* arsenic(III) selenide (C2/m, #12), W on the As site (W_As), 4i Wyckoff site, 6 Se neighbours, mean distance 2.68 Å: r2SCAN+rVV10 with HSE06 band edges (remark: spin-orbit coupling matters here, and is left out; less sure for a partly filled d or f shell; a charge may not be stable; this method missed its lab check) trap level Et − Ev (4−/3−) 0.99 eV, trap depth Ec − Et (4−/3−) 0.07 eV
* zincblende silicon carbide, Mn interstitial (Mn_i): r2SCAN with HSE06 band edges (remark: a lower state may be missing; less sure for a partly filled d or f shell) trap level Et − Ev (+/2+) 1.35 eV, trap depth Ec − Et (+/2+) 0.88 eV
* (CH3)_N in free-standing monolayer h-BN: hybrid DFT (HSE06) (remark: the carrier is lower when delocalised; one charge is never the lowest in HSE06 (negative U); such values missed their lab check) trap level Et − Ev (+/2+) -0.67 eV, position of the +2/+1 defect transition level relative to E_vac -7.23 eV, trap level Et − Ev (2−/−) 5.17 eV, position of the -1/-2 defect transition level relative to E_vac -1.40 eV
* quartz (silicon dioxide) (P3_221, #154), Os on the Si site (Os_Si), total magnetization (μB): 2 for q = +2, 1 for q = +1: DFT (r2SCAN) (remark: the spin is unsure; this method missed its lab check) trap level Et − Ev (+/2+) 0.28 eV, trap depth Ec − Et (+/2+) 6.32 eV
* rutile stannic oxide (P4_2/mnm, #136), K on the Sn site (K_Sn): hybrid DFT (HSE06) (remark: the host's gap may be too narrow) trap level Et − Ev (0/+) 0.60 eV, donor ionization energy (0/+) 2.26 eV, acceptor ionization energy (−/0) 1.19 eV, trap depth Ec − Et (−/0) 1.67 eV, trap level Et − Ev (2−/−) 1.47 eV, trap depth Ec − Et (2−/−) 1.39 eV
* Ni interstitial inside the layer of free-standing monolayer 1T-SnS2: hybrid DFT (HSE06) (remark: the same atoms are lower as another defect; a charge between them is left out, and may be lower; such values missed their lab check) trap level Et − Ev (0/2+) 0.92 eV, trap depth Ec − Et (0/2+) 1.60 eV, position of the +2/0 defect transition level relative to E_vac -6.52 eV
* Si-substitutional In in freestanding ML MoSi2N4: rev-vdW-DF2 (remark: a carrier spreads over the cell; such values missed their lab check) acceptor ionization energy (−/0) 0.40 eV, trap depth Ec − Et (−/0) 1.37 eV, position of the 0/-1 defect transition level relative to E_vac -5.18 eV
* silicon-I, Ca interstitial (Ca_i), total magnetization (μB): 0 for q = +2, 1 for q = +1: DD-r2SCAN trap level Et − Ev (+/2+) 0.84 eV, trap depth Ec − Et (+/2+) 0.31 eV
* monoclinic HfO2 (P21/c), interstitial Ti, net spin 0 μB at charge 0 and 1 μB at charge -1: DFT (r2SCAN) (remark: the spin is unsure; this method missed its lab check) acceptor ionization energy (−/0) 4.29 eV, trap depth Ec − Et (−/0) 0.30 eV
* cubic BAs (F-43m), interstitial Mo: DD-RSH-CAM (remark: a lower state may be missing; less sure for a partly filled d or f shell; this method missed its lab check) trap level Et − Ev (0/+) 0.52 eV, donor ionization energy (0/+) 1.27 eV
* zincblende indium(III) arsenide, Pb on the In site (Pb_In): HSE06 + a hydrogenic model with r2SCAN's band mass (remark: spin-orbit coupling matters here, and is left out; this method missed its lab check) trap level Et − Ev (0/+) 0.43 eV, donor ionization energy (0/+) 0.00 eV
* monoclinic ZrO2 (P21/c), Cu on Zr's site: hybrid DFT (HSE06) (remark: less sure for a partly filled d or f shell; a charge may not be stable; the carriers may be the host's own; the host's gap may be too narrow; this method missed its lab check) trap level Et − Ev (2+/3+) 0.65 eV, trap depth Ec − Et (2+/3+) 4.62 eV
* InGaZnO4 (P2/m), Rh on Ga's site, with its cations ordered, net spin 1 μB at charge +1 and 2 μB at charge 0: DD-r2SCAN trap level Et − Ev (0/+) 1.87 eV, donor ionization energy (0/+) 2.21 eV
* Hf on Mo's site in free-standing monolayer 2H-MoSe2: r2SCAN+rVV10 (remark: such values missed their lab check) trap level Et − Ev (0/+) -0.14 eV, donor ionization energy (0/+) 1.71 eV, position of the +1/0 defect transition level relative to E_vac -5.72 eV, acceptor ionization energy (−/0) 0.61 eV, trap depth Ec − Et (−/0) 0.96 eV, position of the 0/-1 defect transition level relative to E_vac -4.97 eV
* diamond-cubic germanium, In substitutional (In_Ge): hybrid DFT (HSE06) (remark: an unsure finite-size correction; spin-orbit coupling matters here, and is left out; may be too deep; this method missed its lab check) acceptor ionization energy (−/0) 0.08 eV, trap depth Ec − Et (−/0) 0.68 eV [lab value: Ge (Fd-3m): defect level above the valence band 12 meV (for In, acceptor); Ge (diamond, Fd-3m): defect level above the valence band 0.0112 eV (for In, acceptor)]
* CuAu-ordered AlGaAs2 (P-4m2, #115), Sb on the Ga site (Sb_Ga), ordered alloy: DD-RSH-CAM (remark: a charge may not be stable) acceptor ionization energy (−/0) 1.99 eV, trap depth Ec − Et (−/0) 0.04 eV
* PZT 50/50 (R3m, #160), Ga on the Pb site (Ga_Pb), substitutional site 3a, coordination number 9 with O ligands, mean bond length at the site 2.77 Å: DD-RSH-CAM (remark: this method missed its lab check) trap level Et − Ev (−/+) 2.80 eV, trap depth Ec − Et (−/+) 1.58 eV
* bixbyite dysprosium(III) oxide, Ca on the Dy site (Ca_Dy), substitutional site 8a, coordination number 6 with O ligands, mean bond length at the site 2.28 Å: DD-RSH-CAM (remark: a lower state may be missing; a charge may not be stable; the carriers may be the host's own; the host's gap may be too wide; this method missed its lab check; 4f levels left out) trap level Et − Ev (+/2+) 1.28 eV, trap depth Ec − Et (+/2+) 5.46 eV, trap level Et − Ev (0/+) 1.32 eV, donor ionization energy (0/+) 5.42 eV
* β-silicon nitride (P6_3/m, #176), Ir interstitial (Ir_i), total magnetization (μB): 0 for q = +3, 1 for q = +2: DFT (r2SCAN) (remark: this method missed its lab check) trap level Et − Ev (2+/3+) 0.00 eV, trap depth Ec − Et (2+/3+) 4.98 eV
* vanadium on Hf's site beside a vacancy of S in free-standing monolayer 1T-HfS2: r2SCAN+rVV10+SOC (remark: such values missed their lab check) trap level Et − Ev (+/2+) 0.11 eV, trap depth Ec − Et (+/2+) 1.46 eV, position of the +2/+1 defect transition level relative to E_vac -6.53 eV, trap level Et − Ev (0/+) 0.86 eV, donor ionization energy (0/+) 0.70 eV, position of the +1/0 defect transition level relative to E_vac -5.78 eV
* B4 zinc(II) oxide, Cu on the Zn site adjacent to an O vacancy (Cu_Zn–V_O), most stable configuration of each charge state: DD-r2SCAN (remark: not checked against measurements) trap level Et − Ev (−/+) 2.33 eV, pressure coefficient of the (+1/-1) transition level relative to the valence band maximum -68 meV/GPa, pressure dependence of the (+1/-1) level depth below EC, d(EC − ET)/dP 83 meV/GPa
* wurtzite aluminum nitride (P6_3mc, #186), C on the N site adjacent to a H interstitial (C_N–H_i), most stable configuration of each charge state: DFT (r2SCAN) (remark: the pair may not be bound; not checked against measurements) trap level Et − Ev (2−/0) 3.88 eV, pressure coefficient of the (0/-2) transition level relative to the valence band maximum 12 meV/GPa, pressure dependence of the (0/-2) level depth below EC, d(EC − ET)/dP 30 meV/GPa
* GaAl7N8 (Cm), Ti on Ga's site, an ordered alloy: r2SCAN with HSE06 band edges (remark: less sure for a partly filled d or f shell; the host's gap may be too narrow; this method missed its lab check) trap level Et − Ev (0/+) 3.85 eV, donor ionization energy (0/+) 1.38 eV, acceptor ionization energy (−/0) 4.98 eV, trap depth Ec − Et (−/0) 0.25 eV
* Zr_W+V_Se defect complex in free-standing 2H-WSe2 single layer: hybrid DFT (HSE06) (remark: such values missed their lab check) trap level Et − Ev (2−/−) 1.56 eV, trap depth Ec − Et (2−/−) 0.52 eV, position of the -1/-2 defect transition level relative to E_vac -3.92 eV
* Al7InN8 (Cm, #8), Ge on the In site (Ge_In), ordered alloy: r2SCAN with HSE06 band edges + a hydrogenic model with r2SCAN's band mass (remark: the host's gap may be too narrow; this method missed its lab check) trap level Et − Ev (0/+) 4.48 eV, donor ionization energy (0/+) 0.05 eV
* ZB indium(III) phosphide, P self-interstitial (P_i), most stable configuration of each charge state: hybrid DFT (HSE06) acceptor ionization energy (−/0) 1.28 eV, pressure coefficient of the (0/-1) transition level relative to the valence band maximum 0 meV/GPa, pressure dependence of the (0/-1) level depth below EC, d(EC − ET)/dP 89 meV/GPa
* MgO (Fm-3m), Re on Mg's site: DD-RSH-CAM (remark: spin-orbit coupling matters here, and is left out; less sure for a partly filled d or f shell; the host's gap may be too wide) acceptor ionization energy (−/0) 6.98 eV, trap depth Ec − Et (−/0) 1.55 eV
* zircon-type hafnium orthosilicate, La on the Si site (La_Si): r2SCAN with HSE06 band edges (remark: less sure for a partly filled d or f shell; an unsure finite-size correction; the host's gap may be too narrow; this method missed its lab check) trap level Et − Ev (+/3+) 0.70 eV, trap depth Ec − Et (+/3+) 6.54 eV
* tetragonal barium titanium oxide (P4mm, #99), B on the Ba site (B_Ba): hybrid DFT (HSE06) (remark: the perfect host is probably unstable at 0 K; the host's gap is unsure; this method missed its lab check) trap level Et − Ev (0/+) 3.34 eV, donor ionization energy (0/+) 0.03 eV
* Co_Mo+V_S defect complex in free-standing 2H-MoS2 single layer: rev-vdW-DF2 (remark: such values missed their lab check) trap level Et − Ev (2−/−) 2.19 eV, trap depth Ec − Et (2−/−) -0.46 eV, position of the -1/-2 defect transition level relative to E_vac -3.98 eV
* alpha-germanium monotelluride, Al on the Ge site (Al_Ge): G0W0 from r2SCAN + r2SCAN+rVV10 relaxation energies (remark: spin-orbit coupling matters here, and is left out; a charge may not be stable; not converged with the cell's size; not checked against measurements) acceptor ionization energy (−/0) 0.38 eV
* free-standing Janus MoSSe ML (2H) containing Cl at one Se site: dielectric-dependent range-separated hybrid r2SCAN (remark: such values missed their lab check) trap level Et − Ev (0/+) 1.52 eV, donor ionization energy (0/+) 1.07 eV, position of the +1/0 defect transition level relative to E_vac -4.81 eV, acceptor ionization energy (−/0) 2.37 eV, trap depth Ec − Et (−/0) 0.22 eV, position of the 0/-1 defect transition level relative to E_vac -3.96 eV